Calculated properties

* cubic Au(110) covered by tetragonal In(101), fit 4: r2SCAN+rVV10 work of separation 2.14 J/m², shortest distance across 2.75 Å, contact potential -1.06 eV
* tetragonal CdZnTe$_{2}$(100) [zincblende (110)] covered by TiSi$_{2}$(111) [Fddd]: r2SCAN+rVV10 (remark: this method failed a lab check: work of separation) work of separation 0.641 J/m²
* cubic LuMg(110) covered by cubic NiMnSb(110), fit 3: r2SCAN+rVV10 work of separation 2.56 J/m², shortest distance across 2.52 Å, contact potential 0.596 eV
* cubic Cu(110) covered by cubic HfMo$_{2}$(110), fit 3: r2SCAN+rVV10 work of separation 3.84 J/m², shortest distance across 2.48 Å, contact potential -0.449 eV
* Pt(001)/BaO-terminated BaZrO$_{3}$(001) interface: r2SCAN+rVV10 (remark: this method failed a lab check: a work of adhesion's change between two substrates) work of separation 1.35 J/m², work of adhesion (at most twice the metal's surface energy) 1.35 J/m², contact angle 117 degrees
* tetragonal SnO$_{2}$(101) covered by monoclinic SrGa$_{4}$O$_{7}$(100): r2SCAN+rVV10 work of separation 2.33 J/m², shortest distance across 1.85 Å, interface dipole 0.442 eV
* hexagonal Cr$_{2}$AlC(0001) covered by tetragonal Sn(100), fit 2: r2SCAN+rVV10 work of separation 3.27 J/m², shortest distance across 2.60 Å, contact potential -0.509 eV
* cubic GaP(111)B covered by trigonal CaZn$_{2}$P$_{2}$(0001): r2SCAN+rVV10 work of separation 1.30 J/m², shortest distance across 2.25 Å, interface dipole 0.0792 eV